First-principles data

MACE-MPA-0 (machine-learned potential) run on FeNiSi4 (space group R-3m) finished: volume per atom = 13.3 Å^3/atom